Compound	Space group	System	Functional	Density of electronic states g(E) within roughly 0.2 eV on either side of the Fermi level [states/eV per atom]
tetragonal HfTa	P4/mmm	with the lattice vectors of NbTa	SCAN	1.274
monoclinic CoPdSi₂	P2₁	-	GGA-PBEsol	0.428